Computed values

formula & symmetry & functional & ΔH$_f$ [eV/atom] \\
\hline
NiHf$_3$S$_6$ & No. 12 & r²SCAN & -1.58 \\